Simulation summary

r²SCAN with HSE06 band edges gives Ba/Si (111) an n-type Schottky barrier of 0.375 eV and a p-type Schottky barrier of 0.744 eV.
r²SCAN+rVV10 with HSE06 band edges gives a R32 Ga₇Te₁₀ (011̄2)/I4̄2d CuGaS₂ (110) heterostructure a hole barrier from Ga₇Te₁₀ into CuGaS₂ of 0.264 eV and an electron barrier from CuGaS₂ into Ga₇Te₁₀ of -0.432 eV.
r²SCAN+rVV10 with HSE06 band edges gives a F4̄3m CdSe (100)/P2₁2₁2₁ As₂O₅ (100) heterostructure a hole barrier from CdSe into As₂O₅ of 1.55 eV and an electron barrier from As₂O₅ into CdSe of -0.854 eV.
r²SCAN+rVV10 with HSE06 band edges predicts that Pt(111) on BeO(11−20) (wurtzite structure) has an n-type Schottky barrier of 5.82 eV.
r²SCAN with HSE06 band edges gives Nb on InP(110) (remark: this method failed a lab check: a barrier's change between two contacts on one III–V crystal; this method failed a lab check: a barrier's change between two nitrides or other such compounds on Si or Ge) an n-type Schottky barrier of 0.283 eV and a p-type Schottky barrier of 1.05 eV.
r²SCAN+rVV10 gives Pm3̄m YAg (100) grown on I4₁/a BaWO₄ (001) (remark: this method failed a lab check: work of separation) an interfacial work of separation of 1.13 J m⁻².
r²SCAN+rVV10 gives P4̄m2 CdZnTe₂ (112) [zincblende (110)] grown on P3̄m1 CaO₂H₂ (0001) an interfacial work of separation of 0.174 J m⁻², a shortest interatomic distance across the interface of 2.79 Å and an interface dipole potential step ΔV of 0.204 eV.
r²SCAN+rVV10 predicts that P6/mmm YGa2(11-20) on Fddd TiSi2(010), fit 3 has an interfacial work of separation of 2.51 J m⁻², a shortest interatomic distance across the interface of 2.43 Å and a contact potential difference V_CPD of -0.0401 eV.
r²SCAN+rVV10 with HSE06 band edges predicts that a P2₁3 CoSi (110) contact on Fd3̄m C (110) (remark: this method failed a lab check: a barrier's change between two metals on one substrate) has an n-type Schottky barrier of 4.28 eV and a p-type Schottky barrier of 1.03 eV.
r²SCAN+rVV10 predicts that PtTe2 on PtSTe has a binding energy per unit area of 14.8 meV/Å^2, an interlayer separation of 3.77 Å and a potential step due to the interface dipole of 0.118 eV.
DFT-r2SCAN predicts that Ga/InGaP₂ (001) has a specific interfacial energy of 0.708 J m⁻².
r²SCAN+rVV10 with HSE06 band edges gives the PtTe–single-layer phosphorene interface (remark: this method failed a lab check: a barrier's change between two contacts, against spectra) an n-type Schottky barrier of 0.874 eV and a p-type Schottky barrier of 0.643 eV.
r²SCAN+rVV10 gives F4̄3m CuCl (110) grown on P4₂/mnm TiO₂ (110) an interfacial work of separation of 0.340 J m⁻², a shortest interatomic distance across the interface of 1.90 Å and an interface dipole potential step ΔV of -0.401 eV.
r²SCAN+rVV10 predicts that R3̄c InF₃ (101̄4) grown on Ia3̄ Dy₂O₃ (110) has an interfacial work of separation of 2.63 J m⁻², a shortest interatomic distance across the interface of 2.09 Å and an interface dipole potential step ΔV of 2.86 eV.
r²SCAN+rVV10 predicts that Pnma Ca2SiO4(100) on Fd-3m Ge(110) has an interfacial work of separation of 0.669 J m⁻², a shortest interatomic distance across the interface of 1.96 Å and an interface dipole potential step ΔV of -2.14 eV.
r²SCAN+rVV10 with HSE06 band edges predicts that Li₂O (111) covered by Bi (0001) has an n-type Schottky barrier of 5.18 eV.
r²SCAN+rVV10 with HSE06 band edges gives a P4̄m2 CdZnTe₂ (100) [zincblende (110)]/R3̄m CaCN₂ (011̄2) heterostructure a hole barrier from CdZnTe₂ into CaCN₂ of 0.893 eV and an electron barrier from CaCN₂ into CdZnTe₂ of -2.43 eV.
r²SCAN+rVV10 gives Pm-3m Ca3SnO(110) on F-43m InAs(110) an interfacial work of separation of 0.989 J m⁻², a shortest interatomic distance across the interface of 2.82 Å and an interface dipole potential step ΔV of -1.91 eV.
r²SCAN+rVV10 with HSE06 band edges gives C2/m Zn2V2O7(021) on Fd-3m La2Hf2O7(110) a hole barrier from Zn₂V₂O₇ into La₂Hf₂O₇ of -0.928 eV and an electron barrier from La₂Hf₂O₇ into Zn₂V₂O₇ of -3.38 eV.
r²SCAN+rVV10 predicts that R3̄m ScAlCO (011̄2) grown on Fm3̄m BaS (100) has an interfacial work of separation of 0.539 J m⁻², a shortest interatomic distance across the interface of 2.39 Å and an interface dipole potential step ΔV of 1.01 eV.
r²SCAN+rVV10 predicts that the MgGeAs₂ (110) surface (I4̄2d, No. 122) has a specific surface energy of 0.79 J m⁻².
r²SCAN+rVV10 gives F4̄3m GaAs (111)B grown on P3̄m1 CaZn₂P₂ (0001) an interfacial work of separation of 1.10 J m⁻², a shortest interatomic distance across the interface of 2.24 Å and an interface dipole potential step ΔV of -0.197 eV.
r²SCAN+rVV10 predicts that Pm3̄n Nb₃Pt (100) grown on Fm3̄m TaN (100) has an interfacial work of separation of 3.36 J m⁻², a shortest interatomic distance across the interface of 2.20 Å and a contact potential difference V_CPD of 1.49 eV.
r²SCAN+rVV10 with HSE06 band edges gives a P6₃/mmc Ru₂B₃ (101̄2) contact on P6₃/mmc Al₅C₃N (0001) (remark: this method failed a lab check: a barrier's change between two metals on one substrate) an n-type Schottky barrier of 0.876 eV and a p-type Schottky barrier of 1.43 eV.
r²SCAN+rVV10 predicts that P3₁21 Te (101̄0) grown on P3̄m1 TiS₂ (0001) has an interfacial work of separation of 0.306 J m⁻², a shortest interatomic distance across the interface of 3.19 Å and an interface dipole potential step ΔV of -1.09 eV.
r²SCAN+rVV10 gives P6/mmm TaB₂ (101̄1) grown on I4/mmm In (101) an interfacial work of separation of 1.66 J m⁻², a shortest interatomic distance across the interface of 2.45 Å and a contact potential difference V_CPD of 0.481 eV.
r²SCAN+rVV10 gives P63/mmc Mg(0001) on Cmcm V2B3(111) an interfacial work of separation of 2.41 J m⁻², a shortest interatomic distance across the interface of 2.29 Å and a contact potential difference V_CPD of -0.957 eV.
r²SCAN+D4 gives Bi2SeS2 (Pnma) a modulus of elasticity in shear of 15 GPa and a Young's modulus of 39 GPa.
r²SCAN with hybrid band edges gives a film of a-P₀.₇In₀.₃O₂.₂ on GaN (remark: a learned potential made the glass; this method failed a lab check: barrier for electrons) a conduction band offset (P₀.₇In₀.₃O₂.₂ relative to GaN) of 2.30 eV.
r²SCAN+rVV10 with HSE06 band edges predicts that an Immm Nb₃B₄ (001) contact on R3m BaTiO₃ (112̄0) (remark: this method failed a lab check: a barrier's change between two metals on one substrate) has an n-type Schottky barrier of 0.323 eV and a p-type Schottky barrier of 3.34 eV.
the RPA on the rivals' mixture (on r²SCAN's orbitals) gives SnTi₃O₈ (Cmmm, No. 65) a RPA energy relative to competing phases of 23 meV atom⁻¹.
r²SCAN+rVV10 gives P4/mmm TaRu (110) grown on Pnma AlO₂H (100) (remark: this method failed a lab check: work of separation) an interfacial work of separation of 1.29 J m⁻².